First-principles data

alpha-Ti [P63/mmc], Cr on Ti's site by r2SCAN meta-GGA → local magnetic moment on the solute atom 3.2 μB, ΔM_tot (defective minus pristine cell) 3.0 μB
hcp Co [P63/mmc], Zr on Co's site by DFT (PBEsol) → local magnetic moment on the solute atom -0.3 μB, ΔM_tot (defective minus pristine cell) -4.8 μB